| compound | space group | functional | average phonon broadening relative to mode frequency at 600 K from the BTE with the r2SCAN functional [%] |
|---|---|---|---|
| rock-salt BaO | Fm$\bar{3}$m | Boltzmann equation in r2SCAN | 24.73 |